Simulation summary

Within DFT-HSE06, a Bi_Te center (site 3 of 7) in CdHg4Zn2Te7 (Imm2) (1 in 14) is found to have a calculated energy separation between the highest filled and lowest empty states of 0.000 eV.
Ga substituting for Si in Cu2FeSiS4 (Pmn21) (1 in 4) was studied in DFT-PBEsol (remark: doubtful: the moment doesn't fit the electron count, so bands are partly filled on this k-mesh), where its calculated energy separation between the highest filled and lowest empty states equals 0.000 eV.
Ir substituting for Ni in BaNiO2 (Cmcm) (12.5% Ir) was studied in vdW-DF, where its calculated energy separation between the highest filled and lowest empty states equals 0.000 eV.
Within DFT (LDA), a neutral Cu_i center in CsBiO2 (C2/c) (32-atom cell) is found to have a calculated energy separation between the highest filled and lowest empty states of 0.307 eV.
A neutral v_Br center in Fr2PoCl4Br2 (I4/mmm) (36-atom cell) was studied in B1WC, where its calculated energy separation between the highest filled and lowest empty states equals 1.626 eV, its net spin magnetisation per cell equals 1 μB and its maximum site-projected spin moment equals 0.327 μB.
Within rVV10, a neutral In-on-Se antisite (next to 3 Bi and 3 In) in In2Bi2Se5 (P-3m1) (36-atom cell) is found to have a calculated energy separation between the highest filled and lowest empty states of 0.000 eV.
An O_F center (6-fold site) in Cs2NaAuF6 (I4/mmm) (1 in 18) was studied in DFT-HSE06, where its calculated energy separation between the highest filled and lowest empty states equals 2.790 eV, its net spin magnetisation per cell equals 1 μB and its maximum site-projected spin moment equals 0.720 μB.
Within DFT-PBEsol, a Li_Zn center (site 2 of 2) in ordered Cd0.125Hg0.5Zn0.375Te (Cmm2) (1 in 6) is found to have a calculated energy separation between the highest filled and lowest empty states of 0.000 eV.
Within DFT-HSE06, a P_O center in Sr2OBr2 (Ibam) (1 in 6) is found to have a calculated energy separation between the highest filled and lowest empty states of 1.505 eV and a net spin magnetisation per cell of 1 μB.
Within DFT-r2SCAN, an Y_Ti center in ramsdellite TiO2 (1 in 8) is found to have a calculated energy separation between the highest filled and lowest empty states of 1.159 eV.
Within PBEsol+D3(BJ), a Sn_As center (next to 1 Al and 3 In) in ordered In0.4Al0.6As0.4Sb0.6 (Cm) (1 in 6) is found to have a calculated energy separation between the highest filled and lowest empty states of 0.000 eV.
Within DFT-HSE06, a Be_Sn center in α-PbO2-type SnO2 (1 in 8) is found to have a calculated energy separation between the highest filled and lowest empty states of 2.075 eV, a net spin magnetisation per cell of 2 μB and a maximum site-projected spin moment of 0.772 μB.
Within DFT-HSE06, Ta2Nb5MoAsP7 (Cm) (close pair) is found to have a calculated energy separation between the highest filled and lowest empty states of 0.000 eV.
Within optPBE-vdW, KCr5Se8 (C2/m) is found to have a calculated energy separation between the highest filled and lowest empty states of 0.157 eV.
Within SCAN+rVV10, a Mo_Cd center in Cd2GeAs4 (Pnma) (1 in 8) is found to have a calculated energy separation between the highest filled and lowest empty states of 0.000 eV.
A S_As center (next to 3 Ga and 1 In) in ordered In0.5Ga0.5As (Pmm2) (1 in 12) was studied in DFT-HSE06, where its calculated energy separation between the highest filled and lowest empty states equals 0.000 eV.
Within DFT-PBEsol, a neutral N_i center in Y3Sc2InN6 (P-3m1) (36-atom cell) is found to have a calculated energy separation between the highest filled and lowest empty states of 0.000 eV.
Within vdW-DF2, As substituting for Te (site 1 of 7) in W4STe7 (P3m1) (1 in 28) is found to have a calculated energy separation between the highest filled and lowest empty states of 0.000 eV.
NbTe4 (C2/c) was studied in AM05, where its calculated energy separation between the highest filled and lowest empty states equals 0.000 eV.
Within r2SCAN+D3(BJ)-ATM, a Ge_P center in In3N2P (Cc) (1 in 6) is found to have a calculated energy separation between the highest filled and lowest empty states of 0.000 eV.
Within DFT-PBEsol, I substituting for Se (site 1 of 3) in Rb2Sb2SSe3 (P1) (1 in 12) is found to have a calculated energy separation between the highest filled and lowest empty states of 0.165 eV.
Au substituting for Cu in chalcopyrite CuInSe2 (I-42d) (1 in 8) was studied in DFT (LDA), where its calculated energy separation between the highest filled and lowest empty states equals 0.000 eV.
Neutral interstitial vanadium in Ag3VS3Se (R3m) (32-atom cell) was studied in DFT-r2SCAN, where its calculated energy separation between the highest filled and lowest empty states equals 0.000 eV.
Within DFT-HSE06, a Sb_Se center (site 2 of 2) in ordered Cd0.4Hg0.6S0.6Se0.4 (Imm2) (1 in 6) is found to have a calculated energy separation between the highest filled and lowest empty states of 0.000 eV, a net spin magnetisation per cell of 1 μB and a maximum site-projected spin moment of 0.264 μB.
An As_Se center (site 1 of 2) in Pb3SSe2 (P-1) (1 in 8) was studied in DFT (LDA), where its calculated energy separation between the highest filled and lowest empty states equals 0.000 eV.
A neutral Te_Se center (site 2 of 3) in ordered Y2Se2.5Te0.5 (C2/m) (30-atom cell) was studied in DFT-PBEsol, where its calculated energy separation between the highest filled and lowest empty states equals 0.000 eV.
A neutral v_Ge center (site 2 of 5) in ordered Sn0.375Ge0.625Se0.625Te0.375 (Pm) (32-atom cell) was studied in rVV10, where its calculated energy separation between the highest filled and lowest empty states equals 0.000 eV.
A S_Cl center (2-fold site) in TaOCl2Br (C2/m) (1 in 12) was studied in optB88-vdW, where its calculated energy separation between the highest filled and lowest empty states equals 0.833 eV.
NaTi2Cl6 (P-31m) was studied in DFT-PBEsol (remark: doubtful: it relaxed to a cell whose proportions differ from the given one's by over 8%), where its calculated energy separation between the highest filled and lowest empty states equals 0.176 eV.
A P_N center (next to 6 Sc) in Sc6AlN7 (R-3) (1 in 14) was studied in DFT (LDA), where its calculated energy separation between the highest filled and lowest empty states equals 0.000 eV.
A neutral v_W center (next to 6 Te) in W2MoSe2Te4 (P3m1) (36-atom cell) was studied in DFT-HSE06, where its calculated energy separation between the highest filled and lowest empty states equals 0.000 eV.
A neutral v_As center (site 2 of 4) in ordered In0.5Ga0.5P0.5As0.5 (R3m) (48-atom cell) was studied in DFT-HSE06, where its calculated energy separation between the highest filled and lowest empty states equals 0.000 eV and its maximum site-projected spin moment equals 0.077 μB.